DFT results

| Compound | Symmetry | Method | Result |
|---|---|---|---|
| Ba3TaO6 | C2/m, No. 12 | r2SCAN meta-GGA | volumetric mass density 6.54 g/cc; cohesive energy per atom 6.03 eV/atom; D(EF) 0.47 per eV per atom |
| Cu2AlBSe4 | I-4, No. 82 | r2SCAN meta-GGA | volumetric mass density 5.20 g/cc; energy above the convex hull of competing phases 35 meV atom⁻¹; cohesive energy per atom 3.92 eV/atom |
| CuPN2 | I-42d, No. 122 | rev-vdW-DF2 | volumetric mass density 5.26 g/cc; energy above the convex hull of competing phases -14 meV atom⁻¹ |
| Ho3CuGeS7 | P63, No. 173 | r2SCAN meta-GGA | volumetric mass density 5.86 g/cc; energy above the convex hull of competing phases -6 meV atom⁻¹ |
| ScPtIn | P-62m, No. 189 | r2SCAN meta-GGA | volumetric mass density 10.12 g/cc; energy above the convex hull of competing phases -31 meV atom⁻¹; cohesive energy per atom 5.06 eV/atom; D(EF) 0.75 per eV per atom |
| orthorhombic perovskite YCoO3 | - | r2SCAN+U | volumetric mass density 6.35 g/cc |
| Ba3Pd2Au3 | P-62m | r2SCAN meta-GGA | volumetric mass density 8.39 g/cc; energy above the convex hull of competing phases 59 meV atom⁻¹; cohesive energy per atom 3.75 eV/atom; D(EF) 0.62 per eV per atom |
| Nb5N6 | P63/mcm | r2SCAN meta-GGA | volumetric mass density 7.45 g/cc; energy above the convex hull of competing phases -33 meV atom⁻¹; cohesive energy per atom 6.82 eV/atom; D(EF) 0.41 per eV per atom |